First-principles data

formula & symmetry & functional & reflection dip wavelength λ$_{dip}$ [nm] & dip reflectance [%] \\
\hline
MgCu4Sb & F-43m & r2SCAN meta-GGA & 520 & 57 \\
ordered ScTe$_{0.5}$S$_{0.5}$ & R3m, #160 & r2SCAN meta-GGA & 420 & 30 \\